First-principles data

According to rVV10, TaVSn₂S₆TeSe in P3m1, trigonal (remark: doubtful: the cell and its end members may not have kept one structure) has a ΔH_mix relative to Ta₂Sn₂S₆TeSe (P3m1) and V₂Sn₂S₆TeSe (P3m1) of -14.38 meV per atom.